Computed values

DFT (PBEsol) run on LaPdSi in P63/mmc, (11-20) surface, 8.4 Å film finished: electronic density of states near the Fermi level (within about 0.2 eV) = 1.001 states/eV per atom
DFT (PBEsol) run on HfCu₂Si₂ in I4/mmm finished: electronic density of states near the Fermi level (within about 0.2 eV) = 0.255 states/eV per atom, GH = 69.08 GPa, Young's modulus E in the Hill approximation = 181.4 GPa, elastic stiffness coefficient c11 = 232.1 GPa, elastic stiffness coefficient c12 = 119.4 GPa, elastic stiffness coefficient c13 = 124.0 GPa
TASK run on CaRh2Al2 in P4/nmm, (100) surface, 8.5 Å film (remark: doubtful) finished: electronic density of states near the Fermi level (within about 0.2 eV) = 0.376 states/eV per atom
r2SCAN+D3(BJ) run on HfZr₃NbN₅ in I4mm, (110) surface plane, 4.5 Å thick film finished: electronic density of states near the Fermi level (within about 0.2 eV) = 0.465 states/eV per atom
HSE06 hybrid DFT run on Ti₂NbC, thin (100)-oriented layer, approximately 10 Å thick, indexed in the unit cell of the ordered structure finished: electronic density of states near the Fermi level (within about 0.2 eV) = 0.713 states/eV per atom
r2SCAN meta-GGA run on Ni₂Si, thin (100)-oriented layer, ~8 Å thick, outermost Ni replaced by Co finished: electronic density of states near the Fermi level (within about 0.2 eV) = 0.321 states/eV per atom, spin polarization around the Fermi energy = 20.91 %, maximum atom-resolved spin moment = 1.574 μ_B
DFT (PBEsol) run on AuIn3, (100) film, about 10 Å thick finished: electronic density of states near the Fermi level (within about 0.2 eV) = 0.425 states/eV per atom
rVV10 run on MnSnSe₄ in P2/m, two-dimensional (2D) nanosheet, N = 2 layers finished: electronic density of states near the Fermi level (within about 0.2 eV) = 0.294 states/eV per atom, spin polarization around the Fermi energy = 6.16 %, maximum atom-resolved spin moment = 2.936 μ_B
vdW-DF run on AsP in C2/m finished: electronic density of states near the Fermi level (within about 0.2 eV) = 0.155 states/eV per atom, average Fermi velocity = 5.956 10⁵ m/s
BEEF-vdW run on Ag₂CuAl₄ in Imm2, (110) surface plane, 11.3 Å thick film finished: electronic density of states near the Fermi level (within about 0.2 eV) = 0.328 states/eV per atom
DFT (PBEsol) run on Sc₂ZrIn, thin (100)-oriented layer, ~13 Å thick ({110} of the parent tetragonal lattice), outermost Sc replaced by Er finished: electronic density of states near the Fermi level (within about 0.2 eV) = 2.172 states/eV per atom, spin polarization around the Fermi energy = -43.86 %
HSE06 hybrid DFT run on CaAu₃Zn₃, thin (0001)-oriented layer, about 10 Å thick, orientation given in the ordered crystal's axes, with strontium in place of the outermost calcium finished: electronic density of states near the Fermi level (within about 0.2 eV) = 0.296 states/eV per atom
DFT (PBEsol) run on SnGe3C2 in P3m1, (11-20) surface, 7.2 Å film finished: electronic density of states near the Fermi level (within about 0.2 eV) = 0.316 states/eV per atom
DFT-LDA run on Sc₂ZrNiAu₂Al₃, thin (010)-oriented layer, ~12 Å slab cut parallel to the {10-10} planes of the hexagonal parent structure finished: electronic density of states near the Fermi level (within about 0.2 eV) = 0.694 states/eV per atom
BEEF-vdW run on Ni₄InSn₆ in I4̄2m, (100) surface plane, 10.1 Å thick film finished: electronic density of states near the Fermi level (within about 0.2 eV) = 0.581 states/eV per atom
DFT (PBEsol) run on Sc₃Co₂Si₄ in C2/m, (010) surface plane, 3.9 Å thick film finished: electronic density of states near the Fermi level (within about 0.2 eV) = 0.861 states/eV per atom
DFT (PBEsol) run on MnNi₄Ge in C2/m, (100) surface plane, 11.2 Å thick film finished: electronic density of states near the Fermi level (within about 0.2 eV) = 0.894 states/eV per atom, spin polarization around the Fermi energy = 1.31 %, maximum atom-resolved spin moment = 2.983 μ_B
r2SCAN+D3(BJ)-ATM run on NiAs-type NbS in P63/mmc, (10-10) surface, 14.1 Å film finished: electronic density of states near the Fermi level (within about 0.2 eV) = 0.609 states/eV per atom
r2SCAN meta-GGA run on Y₅TiN₆ in C2/m, (010) surface plane, 10.1 Å thick film finished: electronic density of states near the Fermi level (within about 0.2 eV) = 0.263 states/eV per atom
r2SCAN meta-GGA run on MoCo₂Ni in I4̄m2, (100) surface plane, 5.3 Å thick film finished: electronic density of states near the Fermi level (within about 0.2 eV) = 0.823 states/eV per atom, spin polarization around the Fermi energy = -10.14 %, maximum atom-resolved spin moment = 1.974 μ_B
DFT (PBEsol) run on Nb₄Rh in R3̄m, (101̄1) surface plane, 11.4 Å thick film finished: electronic density of states near the Fermi level (within about 0.2 eV) = 1.058 states/eV per atom
DFT (PBEsol) run on MgLaCu in P6̄2m finished: electronic density of states near the Fermi level (within about 0.2 eV) = 0.932 states/eV per atom
r2SCAN meta-GGA run on TiRhPtZn in I4̄m2, (100) surface plane, 6.0 Å thick film finished: electronic density of states near the Fermi level (within about 0.2 eV) = 0.793 states/eV per atom
DFT (PBEsol) run on SrCaAg₃ in Cmcm, (010) surface plane, 13.9 Å thick film finished: electronic density of states near the Fermi level (within about 0.2 eV) = 0.551 states/eV per atom
r2SCAN meta-GGA run on PtSn₂ in P2₁/c, (100) surface plane, 12.1 Å thick film finished: electronic density of states near the Fermi level (within about 0.2 eV) = 0.464 states/eV per atom
HSE06 hybrid DFT run on Au₂Cu₂Sn in P4/mbm finished: electronic density of states near the Fermi level (within about 0.2 eV) = 0.202 states/eV per atom
HSE06 hybrid DFT run on NbRh₅In₄ in P4/mmm, (110) surface plane, 8.6 Å thick film finished: electronic density of states near the Fermi level (within about 0.2 eV) = 0.440 states/eV per atom
r2SCAN+rVV10 run on Cu₂Sn₃ in P6₃/mmc, (0001) surface plane, 12.6 Å thick film finished: electronic density of states near the Fermi level (within about 0.2 eV) = 0.473 states/eV per atom
DFT-LDA run on PdAg₈ in I4/mmm, (100) surface plane, 8.6 Å thick film finished: electronic density of states near the Fermi level (within about 0.2 eV) = 0.322 states/eV per atom
HSE06 hybrid DFT run on Cu₃Sn in Pm3̄m, (311) surface plane, 10.3 Å thick film finished: electronic density of states near the Fermi level (within about 0.2 eV) = 0.260 states/eV per atom
DFT (PBEsol) run on NiS₂, thin (100)-oriented layer, thickness ≈ 9 Å finished: electronic density of states near the Fermi level (within about 0.2 eV) = 0.719 states/eV per atom
SOGGA run on Zr6SnBi2 in P-62m finished: electronic density of states near the Fermi level (within about 0.2 eV) = 0.453 states/eV per atom